## BiSbNb2O8 [Cm]
DFT-HSE06 results
remark: doubtful: the cell and its end members may not have kept one structure
ΔH_mix relative to BiNbO4 (Cmc21) and SbNbO4 (Cmc21): 11.30 meV atom⁻¹